We ran MACE-MPA-0+D3(BJ) (machine-learned potential) on a (100)-oriented surface of strontium zirconium tin oxide Sr₂ZrSnO₆ (I4/m) (5.8 Å film) and found that its specific surface energy is 1.27 J/m^2.
When a (111)-oriented surface of Ag-Zn compound Ag₃Zn (Pm3̄m) (9.2 Å film) is calculated with vdW-DF, the specific surface energy is 0.85 J/m^2.
We ran optB88-vdW on a (100)-oriented surface of tungsten molybdenum silicide WMoSi₄ (C2/m) (7.8 Å film) (remark: doubtful: it includes the strain energy of another functional's geometry) and found that its specific surface energy is 2.36 J/m^2.
We ran DFT (LDA) on IrSbS(100) (Pmn2₁) (11.5 Å film) and found that its specific surface energy is 1.73 J/m^2.
We ran SevenNet-0 (machine-learned potential) on columbite TiO₂(001) (7.4 Å film) and found that its specific surface energy is 1.02 J/m^2. Experiment gives TiO2 (rutile, P42/mnm) a mean surface energy of 2.2 J/m² (surface enthalpy).
We ran DFT-PBE on the (010) surface of CdZn3O4 (Cm) (5.0 Å film) (remark: doubtful: it includes the strain energy of another functional's geometry) and found that its specific surface energy is 1.00 J/m^2.
When a (010)-oriented surface of palladium nickel silicide PdNi₃Si₄ (P2₁/m) (5.1 Å film) is calculated with DFT-PBE, the specific surface energy is 1.59 J/m^2.
When the (11-20) surface of NaFeO2 (R-3m) (8.6 Å film) is calculated with DFT-r2SCAN (remark: doubtful: it includes the strain energy of another functional's geometry), the specific surface energy is 1.12 J/m^2.
When SnOS(001) (P2₁3) (11.5 Å film) is calculated with DFT (LDA), the specific surface energy is 0.88 J/m^2.
When Ti₂SiGe(010) (C2/m) (7.3 Å film) is calculated with DFT-r2SCAN, the specific surface energy is 1.69 J/m^2.
We ran DFT-PBEsol on the (010) surface of InGa2Sb3 (Cm) (6.7 Å film) (remark: doubtful: it includes the strain energy of another functional's geometry) and found that its specific surface energy is 0.56 J/m^2.
We ran DFT-PBE on a (100)-oriented surface of tantalum iridium silicide TaIrSi₂ (Pmn2₁) (10.3 Å film) and found that its specific surface energy is 1.29 J/m^2.
When In₂AlP₂As(112̄0) (P3m1) (10.4 Å film) is calculated with rev-vdW-DF2 (remark: doubtful: it includes the strain energy of another functional's geometry), the specific surface energy is 0.77 J/m^2.
When rock-salt LiBr(001) (Fm3̄m) (8.1 Å film) is calculated with DFT (LDA), the specific surface energy is 0.22 J/m^2.
When α-CdSO₄(100) (13.2 Å film) is calculated with r²SCAN+D3(BJ) (remark: doubtful: it includes the strain energy of another functional's geometry), the specific surface energy is 0.60 J/m^2.
We ran AM05 on a (010)-oriented surface of tungsten phosphide WP₂ (Cmc2₁) (5.6 Å film) (remark: doubtful: it includes the strain energy of another functional's geometry) and found that its specific surface energy is 1.57 J/m^2.
We ran DFT-PBEsol on the (11-20) surface of MgCd3S2Te2 (R3m) (8.7 Å film) and found that its specific surface energy is 0.28 J/m^2.
We ran DFT-r2SCAN on a (101̄0)-oriented surface of Li-Ag compound LiAg₃ (P6₃/mmc) (9.8 Å film) and found that its specific surface energy is 0.90 J/m^2.
When the (11-20) surface of SrAlGe (P-6m2) (6.4 Å film) is calculated with r²SCAN+SOC, the specific surface energy is 0.89 J/m^2.
When the (001) surface of FeCo2 (Cmcm) (10.2 Å film) is calculated with MACE-MPA-0 (machine-learned potential), the specific surface energy is 2.09 J/m^2.
We ran MACE-MPA-0 (machine-learned potential) on InGa₃As₃Sb(010) (Cm) (10.4 Å film) and found that its specific surface energy is 0.46 J/m^2.
We ran DFT-PBE on the (100) surface of ZrCuSiAs (P4/nmm) (3.6 Å film) (remark: doubtful: it includes the strain energy of another functional's geometry) and found that its specific surface energy is 1.41 J/m^2.
We ran DFT (LDA) on a (001)-oriented surface of nickel gallium antimonide Ni₃Ga₂Sb₂ (C2/m) (10.3 Å film) (remark: doubtful: it includes the strain energy of another functional's geometry) and found that its specific surface energy is 0.78 J/m^2.
When PbMgSeTe(112̄0) (R3m) (8.5 Å film) is calculated with DFT-PBE, the specific surface energy is 0.24 J/m^2.
We ran MACE-MPA-0 (machine-learned potential) on the (100) surface of HfTiN (Cmmm) (7.0 Å film) and found that its specific surface energy is 1.89 J/m^2.
We ran PET-MAD-S 1.6 (machine-learned potential) on a (112̄0)-oriented surface of zirconium carbide ZrC (R3m) (6.6 Å film) and found that its specific surface energy is 2.43 J/m^2. When ZrC (Fm-3m) is measured, the mean surface energy is 0.9 J/m².
We ran DFT (LDA) on Al₃P₂As(112̄0) (P3m1) (3.9 Å film) (remark: doubtful: it includes the strain energy of another functional's geometry) and found that its specific surface energy is 0.83 J/m^2.
When a (010)-oriented surface of sodium manganese chloride Na₂MnCl₄ (Pbam) (6.0 Å film) is calculated with DFT-PBE, the specific surface energy is 0.22 J/m^2.
We ran PET-OMat-S (machine-learned potential) on SiC₂(112̄0) (P3̄m1) (8.7 Å film) and found that its specific surface energy is 1.82 J/m^2.
We ran PET-OMAD-S (machine-learned potential) on a (100)-oriented surface of Ta-W-Mo compound Ta₂WMo₂ (C2/m) (6.5 Å film) and found that its specific surface energy is 3.17 J/m^2.
When InGaNAs(112̄0) (P3m1) (3.7 Å film) is calculated with DFT-PBE, the specific surface energy is -0.13 J/m^2.
We ran DFT-PBEsol on a (010)-oriented surface of cobalt silver arsenide CoAgAs₄ (P2₁/c) (9.0 Å film) (remark: doubtful: it includes the strain energy of another functional's geometry) and found that its specific surface energy is 0.64 J/m^2.